Computed values

2×1-reconstructed Si0.5Ge0.5(100) surface, one H per dimer atom, etch step (*Si)SiF3 + HF(g) → *SiH + SiF4(g) (HF breaking the last Si-Si back bond; once the site has reacted with 2 HF), at a site where one Si atom starts bonded to F at 1.58, F at 1.59, F at 1.59, Si at 2.33 Å, 1.22 nm² cell by rev-vdW-DF2//r2SCAN+rVV10 (remark: not checked against measurements; one random arrangement of the alloy) => adsorption energy before reaction (negative if bound) -0.25 eV, energy of reaction between the separated reactants and the separated products -1.42 eV, energy change from the separated reactants to the products as adsorbed, desorption not included -1.65 eV, energy to desorb the gaseous product 0.22 eV
Si(111):H with one H per top Si, etch step (*Si)2SiF2 + HCl(g) → (*Si)SiClF2 + *SiH (HCl breaking the Si-Si back bond; once the site has reacted with 1 HF), 1.15 nm² cell by ωB97M-V//r2SCAN+rVV10 with a CCSD(T) cluster correction (remark: not checked against measurements) => adsorption energy before reaction (negative if bound) -0.19 eV, reaction energy referenced to the separated reactants -0.72 eV
amorphous SiO2 slab with an areal density of 4.1 OH per nm², etch step (*O)2SiF(OH) + H2O(g) → (*O)SiF(OH)2 + *OH (H2O breaking the Si-O back bond), at a site where one Si atom starts bonded to F at 1.59, O at 1.59, O at 1.61, O at 1.63 Å, 1.45 nm² cell by ωB97M-V//r2SCAN+rVV10 with a CCSD(T) cluster correction (remark: not checked against measurements; one patch of a glass that a learned potential made; one site of one small amorphous model; the reference surface relaxed to a lower form; the surface is metastable, as it has a lower form) => adsorption energy before reaction (negative if bound) -0.75 eV, reaction energy referenced to the separated reactants -0.08 eV
β-Si3N4(0001) with 6.0 F and 6.0 NH per nm², etch step (*N)2(*NH)SiF + CHF3(g) → (*N)2SiF2···*NH(CHF2) (CHF3 adding across the Si-N back bond (to *NH)), 1.50 nm² cell by r2SCAN+rVV10 (remark: not checked against measurements) => reactant adsorption energy (negative if bound) -0.35 eV, ΔE_rxn from isolated reactants to product 2.80 eV, energy change on forming the product from the separated reactants at the most favourable site identified 1.68 eV